crystal & space group & case & theory & remark & result \\
\hline
AlSc & Pm$\bar{3}$m & suspended (110)-oriented film, 1.91 nm in thickness,, 8-layer slab & PBEsol on rescaled r2SCAN geometries & not checked against measurements & energy per atom relative to the bulk crystal at 0 K 0.178 eV per atom; excess energy per unit nominal surface area at 0 K 1.44 J/m² \\
NW$_2$ & I4$_1$/amd & freestanding [110]-oriented nanowire, 0.55 nm in diameter,, 12-atom W$_8$N$_4$ repeat unit & r²SCAN & not checked against measurements; partly reconstructed from the ideal cut; magnetic here, unlike the bulk, perhaps spuriously & energy per atom relative to the bulk crystal at 0 K 1.497 eV per atom; excess energy per unit nominal surface area at 0 K 2.74 J/m² \\
Ti & P6$_3$/mmc & suspended (0001)-oriented film, 3.94 nm in thickness,, 17-layer slab & PBEsol on rescaled r2SCAN geometries & not checked against measurements & energy per atom relative to the bulk crystal at 0 K 0.116 eV per atom; excess energy per unit nominal surface area at 0 K 2.17 J/m² \\
Pt2Si & I4/mmm & free-standing 0.63 nm diameter [100] nanowire, 8 atoms per repeat, as Pt5Si3 & RPBE on rescaled r2SCAN geometries & not checked against measurements; partly reconstructed from the ideal cut & E − E$_{bulk}$ per atom (0 K, μ of excess atoms set to that of diamond-cubic Si) 0.803 eV per atom; nominal-area surface energy γ (0 K, excess atoms at the chemical potential of bulk Si in the diamond structure) 1.28 J/m² \\
Al$_3$Ni$_2$ & P$\bar{3}$m1 & freestanding [0001]-oriented nanowire, 0.59 nm in diameter,, 10-atom Al$_6$Ni$_4$ repeat unit & PBEsol on rescaled r2SCAN geometries & not checked against measurements & energy per atom relative to the bulk crystal at 0 K 1.236 eV per atom; excess energy per unit nominal surface area at 0 K 2.18 J/m² \\
NTa & Fm$\bar{3}$m & freestanding [110]-oriented nanowire, 0.59 nm in diameter,, 8-atom Ta$_4$N$_4$ repeat unit & r²SCAN & not checked against measurements; magnetic here, unlike the bulk, perhaps spuriously & energy per atom relative to the bulk crystal at 0 K 0.885 eV per atom; excess energy per unit nominal surface area at 0 K 1.97 J/m² \\
HfN & Fm$\bar{3}$m & suspended (100)-oriented film, 1.8 nm in thickness,, 8-layer slab & RPBE on rescaled r2SCAN geometries & not checked against measurements & energy per atom relative to the bulk crystal at 0 K 0.101 eV per atom; excess energy per unit nominal surface area at 0 K 1.25 J/m² \\
SiTa$_2$ & I4/mcm & freestanding [001]-oriented nanowire, 0.98 nm in diameter,, 24-atom Ta$_{16}$Si$_8$ repeat unit & RPBE on rescaled r2SCAN geometries & not checked against measurements; partly reconstructed from the ideal cut & energy per atom relative to the bulk crystal at 0 K 1.101 eV per atom; excess energy per unit nominal surface area at 0 K 2.66 J/m² \\
Al$_3$Zr & I4/mmm & freestanding [100]-oriented nanowire, 0.47 nm in diameter,, D0₂₃ structure, repeat unit Al$_3$Zr (4 atoms) & RPBE on rescaled r2SCAN geometries & not checked against measurements & energy per atom relative to the bulk crystal at 0 K 1.667 eV per atom; excess energy per unit nominal surface area at 0 K 1.78 J/m² \\
Mo & Im-3m & free-standing 0.42 nm diameter [110] nanowire, 4 atoms per repeat & RPBE on rescaled r2SCAN geometries & not checked against measurements & energy per atom relative to the bulk crystal at 0 K 2.470 eV per atom; excess energy per unit nominal surface area at 0 K 2.64 J/m² \\
Co & Fm$\bar{3}$m & suspended (111)-oriented film, 3 nm in thickness,, 15-layer slab & RPBE on rescaled PBEsol geometries & not checked against measurements & energy per atom relative to the bulk crystal at 0 K 0.083 eV per atom; excess energy per unit nominal surface area at 0 K 1.84 J/m² \\
OsAl & Pm-3m & free-standing 0.8 nm diameter [110] nanowire, 16 atoms per repeat, as Al8Os8 & PBEsol on rescaled r2SCAN geometries & not checked against measurements; partly reconstructed from the ideal cut & energy per atom relative to the bulk crystal at 0 K 1.208 eV per atom; excess energy per unit nominal surface area at 0 K 2.90 J/m² \\